{"formula": "monoclinic B2C4Mg3N4", "sg": "#12", "xc": "r2SCAN meta-GGA", "electronic permittivity": 6.00}
{"formula": "triclinic Br8TaTl", "sg": "#2", "xc": "r2SCAN meta-GGA", "electronic permittivity": 5.10}
{"formula": "KCu2TaS4", "sg": "P2", "xc": "r2SCAN meta-GGA", "electronic permittivity": 4.57}
{"formula": "tetragonal HOSc", "sg": "#109", "xc": "r2SCAN meta-GGA", "electronic permittivity": 3.90, "lowest optical vibration [cm⁻¹]": 155, "highest vibration at Γ, with the longitudinal shift [cm⁻¹]": 1616, "largest principal refractive index": 1.98, "largest principal Born charge of Sc [e]": 3.87}
{"formula": "Tl2SnSb2Se6", "sg": "P-3", "xc": "r2SCAN meta-GGA", "electronic permittivity": 10.03}
{"formula": "monoclinic Lu3Na7O12Ti2", "sg": "#3", "xc": "HSE06 hybrid DFT", "electronic permittivity": 3.38, "lowest optical vibration at Γ [cm⁻¹]": 81, "highest vibration at Γ, with the longitudinal shift [cm⁻¹]": 673}
{"formula": "rhombohedral BF3Lu2O3", "sg": "#155", "xc": "r2SCAN meta-GGA", "electronic permittivity": 2.71, "lowest optical vibration at Γ [cm⁻¹]": 96, "highest vibration at Γ, with the longitudinal shift [cm⁻¹]": 1321}
{"formula": "cubic ISW", "sg": "#216", "xc": "r2SCAN meta-GGA", "electronic permittivity": 8.16, "lowest optical vibration at Γ [cm⁻¹]": 87, "highest vibration at Γ, with the longitudinal shift [cm⁻¹]": 435, "polar coupling factor 1/ε∞ − 1/ε0": 0.0038}
{"formula": "trigonal thallium aluminum molybdate", "sg": "#164", "xc": "r2SCAN meta-GGA", "electronic permittivity": 3.26, "lowest optical vibration at Γ [cm⁻¹]": -22, "highest vibration at Γ, with the longitudinal shift [cm⁻¹]": 1013}
{"formula": "Ba3Zr2O7", "sg": "I4/mmm", "xc": "r2SCAN meta-GGA", "electronic permittivity": 4.27, "lowest optical vibration at Γ [cm⁻¹]": 67, "highest vibration at Γ, with the longitudinal shift [cm⁻¹]": 678, "lowest polar vibration [cm⁻¹]": 106, "static birefringence": 1.80}
{"formula": "tetragonal BeLiN", "sg": "#129", "xc": "r2SCAN meta-GGA", "electronic permittivity": 4.12, "lowest optical vibration at Γ [cm⁻¹]": 185, "highest vibration at Γ, with the longitudinal shift [cm⁻¹]": 972, "lowest polar vibration [cm⁻¹]": 185, "static birefringence": 2.25}
{"formula": "hexagonal BaLiP", "sg": "#187", "xc": "r2SCAN meta-GGA", "electronic permittivity": 7.71}